* Si on the Mo site at the tetragonal MoSi2(110)/Ru(0001) coincidence interface, antisite density one per 1.24 nm², 7:19 coincidence cell, 4.2° rotation, Ru strained by 1.6% and 1.3%: r2SCAN (remark: this method missed its lab check; an idealized interface, with no sites tried inside the Ru; a lower structure may exist; a lower, rearranged form isn't counted; the conductor would break within itself first) antisite-induced change in work of separation (Rice–Wang, per atom, antisite on the Ru fracture surface, negative if embrittling) -1.58 eV, change in the work of separation per area (antisite atom on the Ru fracture surface) -0.20 J/m²